First-principles data

dissociation step *C2H5 → *CH3 + *CH2 on the (111) facet of Pt
functional: RPBE//rev-vdW-DF2
activation barrier relative to the adsorbed reactant: 1.81 eV

amorphous In-Ga-Zn oxide (In:Ga:Zn = 1:1:4), Zn atom (bonded to 4 O; 3.60 Å from the defect) at an O vacancy (charge 0; the missing O was bonded to 2 Ga and 1 Zn; nearest metals Ga at 1.4 Å, Ga at 1.6 Å, Zn at 1.7 Å, Ga at 3.1 Å and Ga at 3.5 Å)
functional: HSE06 on r2SCAN geometries
remark: such values missed their lab check; a learned potential made the glass
C_Q(⁶⁷Zn): -14.1 MHz

NH-decorated oxygen vacancy close to the a-SiO2/a-InGaZnO4 interface in model 2, depth in a-InGaZnO4 = 2.3 Å, relative to interface 1
functional: DFT-HSE06
remark: one site in one model; the passivant doesn't stay bonded at the defect; includes a wider rearrangement of the stack; not checked against measurements
binding energy (positive if bound) relative to a free NH radical, charge +1 before and after: 4.04 eV

ZrSi in Cmcm, No. 63, zirconium-on-silicon antisite
functional: r2SCAN + dilute-defect thermodynamics
remark: not checked against measurements
effective defect formation energy in the stoichiometric compound at low temperature: 5.26 eV